Calculated properties

Ba2Zr2S5 in P4/mmm by GGA-PBEsol → elastic constant C33 71.42 GPa, elastic constant C44 20.22 GPa, Poisson's ratio (Hill average) 0.289, longitudinal speed of sound in a polycrystal 4.822 km/s, transverse speed of sound in a polycrystal 2.628 km/s, elastic Debye temperature 299.2 K
C4H11NO2 in P21/c, at 4.5 GPa by CHGNet 0.3.0+D3(BJ) (machine-learned potential) → lowest optical phonon at the zone centre (negative if imaginary) 44.29 cm⁻¹